Simulation summary

When (Al + F)-doped rutile TiO2 (8-f.u. cell, 1 Ti replaced with Al, 1 O replaced with F) ((101) film with in-plane lattice fixed to IrO2, most favorable arrangement found, P1 symmetry, in the ideal rutile frame, one domain, fixed-cell response at 0 K) is calculated with PBEsol (remark: the same calculation in r2SCAN+rVV10 missed its lab check; for one orientation of the dopants; r2SCAN+rVV10 missed a lab check of how strain shifts anatase's soft mode; undoped rutile TiO2 comes out much too soft), the polarization induced by 1 MV/cm (normal to the film, in the softer sense) is 10.24 μC/cm² and the energy density stored at 1 MV/cm (normal to the film, in the softer sense) is 4.87 J/cm³.
When a Si atom (bonded to 4 N at 1.69 to 2.03 Å; 2.9 Å from the defect's centre; 5.2 Å into the amorphous Si3N4 from the interface) at an N vacancy (charge +1; 5.8 Å into the amorphous Si3N4 from the interface) in a stack of SiO2 on the Si3N4 substrate is calculated with PBEsol ΔSCF on HSE06 geometries (remark: atoms' shifts narrowly missed their lab check; one small model of the interface; atoms move off their sites; the frozen core made Si's shifts 12% too large in test molecules), the core-level Si 2p binding-energy shift (relative to the mean line inside the amorphous Si3N4 without the defect) is 1.05 eV, the initial-state part of the Si 2p shift (relative to the mean line inside the amorphous Si3N4 without the defect) is 1.19 eV and the final-state (screening) part of the Si 2p shift (relative to the mean line inside the amorphous Si3N4 without the defect) is -0.14 eV.
When interstitial O at the coincidence interface of Al3Sc(111) with two sheets of graphene (one solute atom per 0.87 nm², matched at 3:16 surface cells, rotated by 30°, graphene strained by 1.8% and 1.8%) is calculated with RPBE+D4 (remark: the same calculation in r2SCAN missed its lab check; an idealized interface, with no sites tried inside the graphene), the Rice-Wang change in the work of separation per solute atom (negative if embrittling) (solute on the Al3Sc fracture surface) is -0.01 eV.
We ran LAK on Ca2MgPd2 (space group Immm) (structure optimized with r2SCAN, axes chosen so that c > b > a) and found that its ballistic conductance per area (across the (111) plane) is 0.555 ×10¹⁵ S/m².